Simulation summary

KLaO2 in R-3m, partner: Al(001), face: (1 0 7) | r2SCAN with HSE06's edges | n-SBH for contact with Al(001) (r2SCAN, VBM and CBM from HSE06) 4.17 eV | Schottky barrier height for holes φ_Bp against aluminum (001), calculated with r2SCAN and HSE06 band-edge positions 1.07 eV